First-principles data

3C-SiC [F-43m], Ta on C's site, charge +3, Ta relaxed off the site, like an interstitial beside a vacancy, no free-carrier scattering, 1e20 defects/cm³ | r2SCAN + T-matrix and Boltzmann transport (remark: this method missed its lab check on dopants that give free carriers; the defect's scattering is probably a little low; may not be converged in the phonon mesh) | LTC at room temperature with a 20 nm boundary MFP: 22.9 W/(m·K) | LTC at room temperature with a 100 nm boundary MFP: 38.9 W/(m·K) | LTC at room temperature with a 1000 nm boundary MFP: 52.8 W/(m·K)
GaP (gallium phosphide), vacant P lattice site, q = +1, defect density 1×10²⁰ cm⁻³, without phonon-carrier scattering | HSE06 (partly with r2SCAN force constants) + T-matrix and Boltzmann transport (remark: the same calculation in r2SCAN missed its lab check on dopants that give free carriers; the defect's scattering is probably a little low; a lower structure may have been missed; this charge state may not be the stable one; rough, as an atom is too loosely held to be harmonic) | LTC at room temperature with a 20 nm boundary MFP: 5.88 W/(m·K) | LTC at room temperature with a 100 nm boundary MFP: 10.5 W/(m·K) | LTC at room temperature with a 1000 nm boundary MFP: 14.6 W/(m·K)
ZnInGaO4 (indium gallium zinc oxide) [R3m, No. 160], Se_{O} center, ordered configuration, O site (1 Ga, 3 Zn neighbors), charge state q = 0, n_def = 1 × 10²⁰ cm⁻³ | HSE06 (partly with r2SCAN force constants) + T-matrix and Boltzmann transport (remark: the same calculation in r2SCAN missed its lab check; the real, disordered material conducts heat much less well) | phonon thermal conductivity normal to the c-axis at room temperature: 21.0 W/(m·K) | lattice contribution to the thermal conductivity in the c direction at room temperature: 16.4 W/(m·K)
β-Si3N4 [P63/m], In on Si's site, charge -3, In relaxed off the site, like an interstitial beside a vacancy, no free-carrier scattering, 1e20 defects/cm³, averaged over directions | HSE06 (partly with r2SCAN force constants) + T-matrix and Boltzmann transport (remark: the same calculation in r2SCAN missed its lab check on dopants that give free carriers; this method makes the pure crystal's conductivity far too high) | lattice thermal conductivity at room temperature with defect scattering from the mass difference only: 87.6 W/(m·K)
beta-gallium(III) oxide [C2/m, No. 12], vacant Ga lattice site, Ga(oct) site, q = -3, N_def = 1×10²⁶ m⁻³, no scattering by free electrons or holes, cell edges a > c > b | r2SCAN + T-matrix and Boltzmann transport (remark: this method missed its lab check on dopants that give free carriers; the defect's scattering is probably a little low; a lower structure may have been missed; this charge state may not be the stable one) | lattice thermal conductivity along the a axis at room temperature: 10.6 W/(m·K) | κph (∥ b, T = 300 K): 16.1 W/(m·K) | lattice thermal conductivity perpendicular to the ab plane at room temperature: 14.3 W/(m·K)
AlN (aluminum nitride), H_{N} center, q = -1, spin 1/2, relaxed to a structure like H_i + adjacent vacancy, phonon-electron scattering omitted, mean over directions | HSE06 (partly with r2SCAN force constants) + T-matrix and Boltzmann transport (remark: the same calculation in r2SCAN missed its lab check on dopants that give free carriers; the defect's scattering is probably a little low; leaves out scattering by the defect's spin or reorientation; the change in the bonds probably reaches beyond the atoms calculated; from a small supercell, whose images affect the defect strongly; rough, as a distortion around the defect is nearly unstable) | lattice contribution to the thermal conductivity at room temperature with 1 × 10¹⁷ defects per cm³: 338 W/(m·K) | phononic thermal conductivity at room temperature with 1 × 10¹⁸ defects per cubic centimeter: 321 W/(m·K) | κ_lat(300 K) at a defect concentration of 1×10¹⁹ cm⁻³: 243 W/(m·K) | lattice thermal conductivity κL (300 K, 1e20 defects/cm³): 104 W/(m·K)
GaAs (gallium arsenide), Pd_{Ga} center, -1 charge state, excluding phonon scattering by free carriers | HSE06 (partly with r2SCAN force constants) + T-matrix and Boltzmann transport (remark: the same calculation in r2SCAN missed its lab check on dopants that give free carriers; the defect's scattering is probably a little low; rough, as its electronic state depends on the k-points; rough, as an atom is too loosely held to be harmonic; the force constants are rough) | lattice contribution to the thermal conductivity at room temperature with 1 × 10¹⁷ defects per cm³: 46.1 W/(m·K) | phononic thermal conductivity at room temperature with 1 × 10¹⁸ defects per cubic centimeter: 45.0 W/(m·K) | κ_lat(300 K) at a defect concentration of 1×10¹⁹ cm⁻³: 38.3 W/(m·K) | lattice thermal conductivity κL (300 K, 1e20 defects/cm³): 20.4 W/(m·K) | kL (300 K, defect conc. 1e21 cm⁻³): 6.63 W/(m·K)
rutile germania, vacant Ge lattice site, q = -4, defect density 1×10²⁰ cm⁻³, without phonon-carrier scattering | PBEsol (partly with r2SCAN force constants) + T-matrix and Boltzmann transport (remark: the same calculation in r2SCAN missed its lab check on dopants that give free carriers; the defect's scattering is probably a little low; the change in the bonds probably reaches beyond the atoms calculated; a lower structure may have been missed; this charge state may not be the stable one) | phonon thermal conductivity normal to the c-axis at room temperature: 24.4 W/(m·K) | lattice contribution to the thermal conductivity in the c direction at room temperature: 37.4 W/(m·K)
AlSb (aluminum antimonide), vacant Sb lattice site, +3 charge state, excluding phonon scattering by free carriers | HSE06 (partly with r2SCAN force constants) + T-matrix and Boltzmann transport (remark: the same calculation in r2SCAN missed its lab check on dopants that give free carriers; the defect's scattering is probably a little low; a lower structure may have been missed; this charge state may not be the stable one) | lattice contribution to the thermal conductivity at room temperature with 1 × 10¹⁷ defects per cm³: 68.0 W/(m·K) | phononic thermal conductivity at room temperature with 1 × 10¹⁸ defects per cubic centimeter: 63.5 W/(m·K) | κ_lat(300 K) at a defect concentration of 1×10¹⁹ cm⁻³: 41.0 W/(m·K) | lattice thermal conductivity κL (300 K, 1e20 defects/cm³): 13.8 W/(m·K)
BN [F-43m], C on B's site, charge -1, C relaxed off the site, no free-carrier scattering | PBEsol (partly with r2SCAN force constants) + T-matrix and Boltzmann transport (remark: the same calculation in r2SCAN missed its lab check on dopants that give free carriers; the defect's scattering is probably a little low) | lattice contribution to the thermal conductivity at room temperature with 1 × 10¹⁷ defects per cm³: 867 W/(m·K) | phononic thermal conductivity at room temperature with 1 × 10¹⁸ defects per cubic centimeter: 857 W/(m·K) | κ_lat(300 K) at a defect concentration of 1×10¹⁹ cm⁻³: 769 W/(m·K) | lattice thermal conductivity κL (300 K, 1e20 defects/cm³): 464 W/(m·K) | kL (300 K, defect conc. 1e21 cm⁻³): 199 W/(m·K)
InP (indium phosphide), W_{In} center, charge state +1, 2 unpaired electrons, free-carrier scattering neglected, defect concentration 1 × 10²⁰ cm⁻³ | PBEsol (partly with r2SCAN force constants) + T-matrix and Boltzmann transport (remark: the same calculation in r2SCAN missed its lab check on dopants that give free carriers; leaves out scattering by the defect's spin or reorientation) | lattice thermal conductivity at room temperature with defect scattering from the mass difference only: 28.5 W/(m·K)
cubic diamond (carbon), La_{C} center, +1 charge state, excluding phonon scattering by free carriers | r2SCAN + T-matrix and Boltzmann transport (remark: this method missed its lab check on dopants that give free carriers; rough, as it's largely extrapolated to long waves) | kL (300 K, defect conc. 1e21 cm⁻³): 88.5 W/(m·K)
zinc-blende aluminum phosphide, H_{i} center, q = +1, defect density 1×10²⁰ cm⁻³, without phonon-carrier scattering | r2SCAN + T-matrix and Boltzmann transport (remark: this method missed its lab check on dopants that give free carriers; the defect's scattering is probably a little low; rough, as an atom is too loosely held to be harmonic) | lattice thermal conductivity at room temperature with defect scattering from force-constant changes only (defect mass neglected): 39.5 W/(m·K)
α-Al2O3 [R-3c], vacancy on O's site, charge +2, no free-carrier scattering, 1e20 defects/cm³ | HSE06 (partly with r2SCAN force constants) + T-matrix and Boltzmann transport (remark: the same calculation in r2SCAN missed its lab check on dopants that give free carriers; the defect's scattering is probably a little low; a lower structure may have been missed; this charge state may not be the stable one) | phonon thermal conductivity normal to the c-axis at room temperature: 30.8 W/(m·K) | lattice contribution to the thermal conductivity in the c direction at room temperature: 31.8 W/(m·K)
cubic BAs [F-43m], interstitial C, charge +1, 1 unpaired electron, no free-carrier scattering | PBEsol (partly with r2SCAN force constants) + T-matrix and Boltzmann transport (remark: the same calculation in r2SCAN missed its lab check on dopants that give free carriers; leaves out scattering by the defect's spin or reorientation; from a small supercell, whose images affect the defect strongly) | lattice contribution to the thermal conductivity at room temperature with 1 × 10¹⁷ defects per cm³: 1240 W/(m·K) | phononic thermal conductivity at room temperature with 1 × 10¹⁸ defects per cubic centimeter: 1080 W/(m·K) | κ_lat(300 K) at a defect concentration of 1×10¹⁹ cm⁻³: 545 W/(m·K) | lattice thermal conductivity κL (300 K, 1e20 defects/cm³): 149 W/(m·K) | kL (300 K, defect conc. 1e21 cm⁻³): 45.8 W/(m·K)
wurtzite BeO [P63mc], N on O's site, neutral, 1 unpaired electron, averaged over directions | HSE06 (partly with r2SCAN force constants) + T-matrix and Boltzmann transport (remark: the same calculation in r2SCAN missed its lab check; leaves out scattering by the defect's spin or reorientation) | lattice contribution to the thermal conductivity at room temperature with 1 × 10¹⁷ defects per cm³: 382 W/(m·K) | phononic thermal conductivity at room temperature with 1 × 10¹⁸ defects per cubic centimeter: 378 W/(m·K) | κ_lat(300 K) at a defect concentration of 1×10¹⁹ cm⁻³: 349 W/(m·K) | lattice thermal conductivity κL (300 K, 1e20 defects/cm³): 222 W/(m·K) | kL (300 K, defect conc. 1e21 cm⁻³): 76.3 W/(m·K)
ZnO (zinc oxide) | PBEsol (partly with r2SCAN force constants) + Boltzmann transport (3- and 4-phonon and isotope scattering) (remark: not checked against measurements) | phonon thermal conductivity normal to the c-axis at room temperature: 45.1 W/(m·K) | lattice contribution to the thermal conductivity in the c direction at room temperature: 49.0 W/(m·K) [measured: thermal conductivity 54 W/(m K) (single crystal, along c, 300 K)]
zinc-blende AlAs [F-43m], O on As's site, charge -1, O relaxed off the site, no free-carrier scattering, 1e20 defects/cm³ | PBEsol (partly with r2SCAN force constants) + T-matrix and Boltzmann transport (remark: the same calculation in r2SCAN missed its lab check on dopants that give free carriers; the defect's scattering is probably a little low) | κ_lat at room temperature with the defect modeled as a pure force-constant perturbation: 25.9 W/(m·K)
bixbyite In2O3 [Ia-3], C on O's site, charge +4, C relaxed off the site, like an interstitial beside a vacancy, no free-carrier scattering | r2SCAN + T-matrix and Boltzmann transport (remark: this method missed its lab check on dopants that give free carriers; the defect's scattering is probably a little low; the change in the bonds probably reaches beyond the atoms calculated; rough, as an atom is too loosely held to be harmonic) | lattice contribution to the thermal conductivity at room temperature with 1 × 10¹⁷ defects per cm³: 13.4 W/(m·K) | phononic thermal conductivity at room temperature with 1 × 10¹⁸ defects per cubic centimeter: 13.3 W/(m·K) | κ_lat(300 K) at a defect concentration of 1×10¹⁹ cm⁻³: 12.4 W/(m·K) | lattice thermal conductivity κL (300 K, 1e20 defects/cm³): 8.58 W/(m·K)
InN (indium nitride), F_{N} center, defect charge +2, conc. 1E20 cm-3, w/o free-carrier scattering, directional avg. | r2SCAN + T-matrix and Boltzmann transport (remark: this method missed its lab check on dopants that give free carriers) | lattice thermal conductivity at room temperature with defect scattering from the mass difference only: 117 W/(m·K)
MgO [Fm-3m], N on O's site, charge +1, 2 unpaired electrons, no free-carrier scattering | r2SCAN + T-matrix and Boltzmann transport (remark: this method missed its lab check on dopants that give free carriers; the defect's scattering is probably a little low; leaves out scattering by the defect's spin or reorientation) | lattice contribution to the thermal conductivity at room temperature with 1 × 10¹⁷ defects per cm³: 53.8 W/(m·K) | phononic thermal conductivity at room temperature with 1 × 10¹⁸ defects per cubic centimeter: 53.6 W/(m·K) | κ_lat(300 K) at a defect concentration of 1×10¹⁹ cm⁻³: 51.8 W/(m·K) | lattice thermal conductivity κL (300 K, 1e20 defects/cm³): 40.7 W/(m·K) | kL (300 K, defect conc. 1e21 cm⁻³): 18.3 W/(m·K)
InAs (indium arsenide), Ca_{In} center, q = -1, defect density 1×10²⁰ cm⁻³, without phonon-carrier scattering | HSE06 (partly with r2SCAN force constants) + T-matrix and Boltzmann transport (remark: the same calculation in r2SCAN missed its lab check on dopants that give free carriers) | lattice thermal conductivity at room temperature with defect scattering from the mass difference only: 22.8 W/(m·K)
GaN (gallium nitride), Pb_{Ga} center, defect charge +1, conc. 1E20 cm-3, w/o free-carrier scattering, directional avg. | HSE06 (partly with r2SCAN force constants) + T-matrix and Boltzmann transport (remark: the same calculation in r2SCAN missed its lab check on dopants that give free carriers; the defect's scattering is probably a little low; from a small supercell, whose images affect the defect strongly) | LTC at room temperature with a 20 nm boundary MFP: 16.8 W/(m·K) | LTC at room temperature with a 100 nm boundary MFP: 35.7 W/(m·K) | LTC at room temperature with a 1000 nm boundary MFP: 60.0 W/(m·K)
monoclinic HfO2 [P21/c], C on Hf's site, charge -4, C relaxed off the site, like an interstitial beside a vacancy, no free-carrier scattering, 1e20 defects/cm³, averaged over directions | HSE06 (partly with r2SCAN force constants) + T-matrix and Boltzmann transport (remark: the same calculation in r2SCAN missed its lab check on dopants that give free carriers; the defect's scattering is probably a little low; the host's anharmonic force constants fit less well than usual) | LTC at room temperature with a 20 nm boundary MFP: 4.02 W/(m·K) | LTC at room temperature with a 100 nm boundary MFP: 5.56 W/(m·K) | LTC at room temperature with a 1000 nm boundary MFP: 7.47 W/(m·K)